Simulation summary

O3_ads on rhodium (100) / RPBE//rev-vdW-DF2 (remark: the same calculation in rev-vdW-DF2 missed its lab check on binding energies; a stray imaginary mode, so a lower structure may lie near; some starts fell apart, so it may be short-lived) / harmonic-oscillator adsorption free energy at 10 Pa, 200 °C -0.94 eV / harmonic-oscillator adsorption free energy at 10 Pa, 300 °C -0.70 eV / harmonic-oscillator adsorption free energy at 10 Pa, 400 °C -0.46 eV
HiPr-amd adsorbed on Al-terminated Ni2Al3(10-11), HiPr-amd: N,N'-diisopropylacetamidine / optB88-vdW//rev-vdW-DF2 (remark: the same calculation in rev-vdW-DF2 missed its lab check on binding energies) / harmonic-oscillator adsorption free energy at 10 Pa, 200 °C -0.78 eV / harmonic-oscillator adsorption free energy at 10 Pa, 300 °C -0.44 eV / harmonic-oscillator adsorption free energy at 10 Pa, 400 °C -0.11 eV
AlH(N(CH3)2)2 adsorbed on Al/Cu-terminated θ-CuAl2(101) / RPBE//rev-vdW-DF2 (remark: the same calculation in rev-vdW-DF2 missed its lab check on binding energies) / harmonic-oscillator adsorption free energy at 10 Pa, 200 °C 0.68 eV / harmonic-oscillator adsorption free energy at 10 Pa, 300 °C 0.99 eV / harmonic-oscillator adsorption free energy at 10 Pa, 400 °C 1.30 eV
Zr(CH3)2Cp2 adsorbed on Al-terminated D023-ZrAl3(110) / r2SCAN+rVV10//rev-vdW-DF2 (remark: the same calculation in rev-vdW-DF2 missed its lab check on binding energies) / harmonic-oscillator adsorption free energy at 10 Pa, 200 °C 0.58 eV / harmonic-oscillator adsorption free energy at 10 Pa, 300 °C 0.87 eV / harmonic-oscillator adsorption free energy at 10 Pa, 400 °C 1.15 eV
CH3CHO adsorbed on the (100) facet of NiAl with Al as the terminating layer / optB88-vdW//rev-vdW-DF2 (remark: the same calculation in rev-vdW-DF2 missed its lab check on binding energies) / harmonic-oscillator adsorption free energy at 10 Pa, 200 °C -1.21 eV / harmonic-oscillator adsorption free energy at 10 Pa, 300 °C -0.93 eV / harmonic-oscillator adsorption free energy at 10 Pa, 400 °C -0.65 eV
MeCpH adsorbed on Si-terminated HfSi(210) (axes b < c < a), MeCpH: 1-methylcyclopentadiene / optB88-vdW//rev-vdW-DF2 (remark: the same calculation in rev-vdW-DF2 missed its lab check on binding energies) / harmonic-oscillator adsorption free energy at 10 Pa, 200 °C 0.17 eV / harmonic-oscillator adsorption free energy at 10 Pa, 300 °C 0.45 eV / harmonic-oscillator adsorption free energy at 10 Pa, 400 °C 0.73 eV
1,3-cyclohexadiene adsorbed on Pt(111), chd: 1,3-cyclohexadiene / rev-vdW-DF2 (remark: this method missed its lab check on binding energies) / harmonic-oscillator adsorption free energy at 10 Pa, 200 °C -1.00 eV / harmonic-oscillator adsorption free energy at 10 Pa, 300 °C -0.71 eV / harmonic-oscillator adsorption free energy at 10 Pa, 400 °C -0.41 eV
PH3 on Al/Ru-terminated RuAl(110) / r2SCAN+rVV10//rev-vdW-DF2 (remark: the same calculation in rev-vdW-DF2 missed its lab check on binding energies; some starts fell apart, so it may be short-lived; the slab's lower magnetic state isn't used) / harmonic-oscillator adsorption free energy at 10 Pa, 200 °C -0.75 eV / harmonic-oscillator adsorption free energy at 10 Pa, 300 °C -0.53 eV / harmonic-oscillator adsorption free energy at 10 Pa, 400 °C -0.32 eV
SiH3OCH(CH3)2 on Si/Ti-terminated Ti5Si3(0001) / rev-vdW-DF2 (remark: this method missed its lab check on binding energies; the program warned about an electronic state) / harmonic-oscillator adsorption free energy at 10 Pa, 200 °C -1.53 eV / harmonic-oscillator adsorption free energy at 10 Pa, 300 °C -1.23 eV / harmonic-oscillator adsorption free energy at 10 Pa, 400 °C -0.93 eV
Al(C2H5)2Cp adsorbed on Al/Cu-terminated η2-CuAl(001) (axes b < c < a) / r2SCAN+rVV10//rev-vdW-DF2 (remark: the same calculation in rev-vdW-DF2 missed its lab check on binding energies; an adsorbate's ring lies on the surface, and has nearly left its metal) / harmonic-oscillator adsorption free energy at 10 Pa, 200 °C -0.14 eV / harmonic-oscillator adsorption free energy at 10 Pa, 300 °C 0.20 eV / harmonic-oscillator adsorption free energy at 10 Pa, 400 °C 0.52 eV
CO on Hf/N-terminated HfN(100) / optB88-vdW//rev-vdW-DF2 (remark: the same calculation in rev-vdW-DF2 missed its lab check on binding energies) / harmonic-oscillator adsorption free energy at 10 Pa, 200 °C -0.11 eV / harmonic-oscillator adsorption free energy at 10 Pa, 300 °C 0.11 eV / harmonic-oscillator adsorption free energy at 10 Pa, 400 °C 0.33 eV
SiBr2I2 adsorbed on the (110) facet of tetragonal-phase MoSi2 terminated by molybdenum and silicon / optB88-vdW//rev-vdW-DF2 (remark: the same calculation in rev-vdW-DF2 missed its lab check on binding energies) / harmonic-oscillator adsorption free energy at 10 Pa, 200 °C -1.63 eV / harmonic-oscillator adsorption free energy at 10 Pa, 300 °C -1.36 eV / harmonic-oscillator adsorption free energy at 10 Pa, 400 °C -1.09 eV